DFT results

Task: estimate the r2SCAN result for phosphorus hopping between interstitial positions in orthorhombic TiSi₂ [Cmcm, No. 63] (resting state: P_Si + kicked-out Si) (remark: not checked against measurements; the lowest interstitial has a host atom off its site, which may take a high barrier to reach; in the undisturbed crystal it would dissolve less, bind to vacancies more strongly and perhaps move faster; a lower path may have been missed; reaching this path from the most stable site may cost more).
Answer: migration energy E_m within the (010) plane excluding ZPE 1.40 eV and ZPE-corrected diffusion barrier in the (010) plane 1.39 eV